Computed values

β-calcium tetraborate; r2SCAN meta-GGA (remark: signs depend on the cell's orientation); piezoelectric stress coefficient (e15): -0.69 C/m²; piezoelectric stress coefficient (e24): -0.52 C/m²; piezoelectric stress coefficient (e31): -1.07 C/m²; piezoelectric stress coefficient (e32): -0.80 C/m²; piezoelectric stress coefficient (e33): -0.66 C/m²
Ba2Ca2BiPO (I4mm, tetragonal); r²SCAN+rVV10 and r²SCAN (remark: signs depend on the cell's orientation); piezoelectric stress coefficient (e15): 0.03 C/m²; piezoelectric stress coefficient (e31): -0.28 C/m²; piezoelectric stress coefficient (e33): 0.42 C/m²
GeSiAsP (P3m1); r²SCAN+rVV10 and r²SCAN (remark: signs depend on the cell's orientation); piezoelectric stress coefficient (e15): 0.03 C/m²; piezoelectric stress coefficient (e22): 0.15 C/m²; piezoelectric stress coefficient (e31): -0.05 C/m²; piezoelectric stress coefficient (e33): 0.03 C/m²
W3MoSe6S2 (P3m1, trigonal); r²SCAN+rVV10 and r²SCAN (remark: signs depend on the cell's orientation); piezoelectric stress coefficient (e15): 0.00 C/m²; piezoelectric stress coefficient (e22): 0.04 C/m²; piezoelectric stress coefficient (e31): 0.00 C/m²; piezoelectric stress coefficient (e33): 0.00 C/m²